[r²SCAN] Hf3B4N in R-3m: volume = 10 Å³ per atom
[r²SCAN] Cu2GeSb in P-6m2: bulk modulus = 97 GPa
[r²SCAN+U] RbCrTiV2O8 in Cm (remark: the magnetic order is undecided): largest atomic moment = 2.39 μB, magnetisation = 0.39 T, lead of parallel spins over the best other order = 0.0 meV per magnetic atom
[r²SCAN] Al2BiP in I-42d: density = 4.77 g/cm³, energy above competing phases = 59 meV/atom, cohesive energy = 3.53 eV/atom
[DD-r²SCANH with spin-orbit coupling] SrMo2O7 in P2_1/c: computed band gap = 6.5 eV
[AMSET (on r²SCAN's bands)] silicon disulfide in P4_2/nmc, wavelength: 248, thickness: 2000, diameter: 50, bias: 3, gap: HSE06, bands: semilocal, shift: 0.6 (remark: with an input set by hand): mobility of electrons in the photodiode = 138.8 cm²/(V s), mobility of holes in the photodiode = 34.6 cm²/(V s)
[r²SCAN with the coupling to phonons] Ho2Cu2In in P4/mbm: Sommerfeld coefficient γ in r2SCAN = 14.41 mJ/(mol K²)
[r²SCAN] Sr4LaPt2 in C2/c, (1 0 0) facet: work function = 2.5 eV
[HSE] Lu3AlO6 in Ia-3: computed least direct gap = 3.84 eV
[HSE] silicon diselenide in I-4: net moment = 0.0 μB per atom
[HSE] BaSnGeSbAs in P4_2: computed least direct gap = 0.73 eV, density = 5.50 g/cm³, energy above competing phases = 71 meV/atom
[Boltzmann equation in PET-OMat, on a structure that the potential relaxed and DFT didn't, with Rh's mass set to 192.2] NdRhTe in F-43m, temperature: 300, mass of: Rh, mass: 192.2: mean lattice thermal conductivity at 300 K by the Boltzmann equation in a learned potential, with one element's mass changed = 1.70 W/(m K), lattice thermal conductivity in its best direction at 300 K by the Boltzmann equation in a learned potential, with one element's mass changed = 1.70 W/(m K), lattice thermal conductivity in its worst direction at 300 K by the Boltzmann equation in a learned potential, with one element's mass changed = 1.70 W/(m K), ratio of the best direction's lattice thermal conductivity to the worst's at 300 K by the Boltzmann equation in a learned potential, with one element's mass changed = 1.00, mean lattice thermal conductivity with one isotope of each element at 300 K by the Boltzmann equation in a learned potential, with one element's mass changed = 1.73 W/(m K), mean width of the phonons, as a share of their frequency, at 300 K by the Boltzmann equation in a learned potential, with one element's mass changed = 2.97 %
[GGA-PBEsol] κ-gallium(III) oxide: computed band gap = 2.3 eV [experiment: band gap = 4.9 eV (κ)]
[r²SCAN] strontium cyanamide in Pnnm: net moment = 0.0 μB per atom
[r²SCAN] Li3Mn4As4 in P-42m: net moment = 0.0 μB per atom
[r²SCAN+rVV10] InGaSe3 in R3m: computed least direct gap = 0.86 eV